Calculated properties

compound  space group  system  theory  result
BaNiGe₂(112̄0) surface  R3̄m  film 4.1 angstroms in thickness  DFT (r2SCAN)  mean density of states in a window of roughly ±0.2 eV centred on E_F 0.800 states/eV per atom
Zr3FeN  Cmcm  (110) surface, 9.3 Å film  hybrid DFT (HSE06)  mean density of states in a window of roughly ±0.2 eV centred on E_F 0.574 states/eV per atom
Mg2RhSi  P63/mmc  (11-20) surface, 10.4 Å film  rev-vdW-DF2  mean density of states in a window of roughly ±0.2 eV centred on E_F 0.385 states/eV per atom
MgRhIn2  Cmcm  (001) surface, 16.8 Å film  DFT (LDA)  mean density of states in a window of roughly ±0.2 eV centred on E_F 0.502 states/eV per atom
Ir₂Cu₃(101̄1) surface  R3̄m  film 6.9 angstroms in thickness  DFT-PBEsol  mean density of states in a window of roughly ±0.2 eV centred on E_F 0.728 states/eV per atom
Pd₆Ag₂B(111) surface  Fm3̄m  film 9.3 angstroms in thickness  hybrid DFT (HSE06)  mean density of states in a window of roughly ±0.2 eV centred on E_F 0.202 states/eV per atom
RbDyO₂(112̄0) surface  R3̄m  film 6.9 angstroms in thickness  DFT-PBEsol  mean density of states in a window of roughly ±0.2 eV centred on E_F 1.248 states/eV per atom; degree of spin polarisation around E_F -99.99 %; maximum local spin moment 4.835 μB
LaPtRhGe₂  -  thin (100)-oriented layer, ≈8-Å-thick layer, indices in the ordered crystal's lattice basis  DFT (r2SCAN)  mean density of states in a window of roughly ±0.2 eV centred on E_F 0.616 states/eV per atom